Q: What does DFT (r2SCAN) give for a (100) film of Ti2Pt (about 8 Å thick, with Ag for the outermost Pt)?
A: The density of states N(E) averaged over approximately E_F ± 0.2 eV is 1.186 states/eV per atom.

Q: What does DFT-PBEsol give for a film, in (10-11) orientation, of IrRh2In4 (about 8 Å thick (on the ordered crystal's own axes), with Ga for the outermost In)?
A: The density of states N(E) averaged over approximately E_F ± 0.2 eV is 0.516 states/eV per atom.

Q: What does hybrid DFT (HSE06) give for the (11-20) surface of CoPdCuSn (space group P3m1) (3.9 Å film)?
A: The density of states N(E) averaged over approximately E_F ± 0.2 eV is 0.278 states/eV per atom, the spin polarization P close to the Fermi level is 5.31 % and the largest local spin magnetic moment μ_spin is 2.019 μB.

Task: estimate the DFT (r2SCAN) result for the (110) facet of Ti4TaAl5 (space group P2/m, #10) (7.7 Å film).
Answer: density of states N(E) averaged over approximately E_F ± 0.2 eV 0.848 states/eV per atom

Task: estimate the DFT (r2SCAN) result for the (11-20) facet of TiNb2Ru3 (space group P-3m1, #164) (4.4 Å film).
Answer: density of states N(E) averaged over approximately E_F ± 0.2 eV 0.786 states/eV per atom

Task: estimate the DFT (LDA) result for the (0001) facet of Sc4Ir2Rh (space group R-3m, #166) (21.9 Å film).
Answer: density of states N(E) averaged over approximately E_F ± 0.2 eV 0.534 states/eV per atom

Task: estimate the vdW-DF result for the (100) facet of LaScTiIr2 (space group I-4m2, #119) (6.4 Å film).
Answer: density of states N(E) averaged over approximately E_F ± 0.2 eV 0.881 states/eV per atom

Task: estimate the DFT (r2SCAN) result for the (100) facet of Ba5Mg (space group C2/m, #12) (20.5 Å film).
Answer: density of states N(E) averaged over approximately E_F ± 0.2 eV 1.530 states/eV per atom

Q: What does DFT-PBEsol give for the (001) facet of MnAl2Ge (space group Cmcm, #63) (15.7 Å film)?
A: The density of states N(E) averaged over approximately E_F ± 0.2 eV is 0.423 states/eV per atom, the spin polarization P close to the Fermi level is -47.11 % and the largest local spin magnetic moment μ_spin is 0.532 μB.

Task: estimate the DFT (r2SCAN) result for the (111) facet of L12 CoPt3 (11.1 Å film) (remark: doubtful).
Answer: density of states N(E) averaged over approximately E_F ± 0.2 eV 0.801 states/eV per atom and spin polarization P close to the Fermi level -7.52 %

Task: estimate the r²SCAN+rVV10 result for the (010) facet of NiTi (space group Pnma, #62) (4.1 Å film).
Answer: density of states N(E) averaged over approximately E_F ± 0.2 eV 1.000 states/eV per atom

Q: What does r²SCAN+SOC give for V4AuAsN2 (space group P-6m2, #187)?
A: The density of states N(E) averaged over approximately E_F ± 0.2 eV is 0.775 states/eV per atom.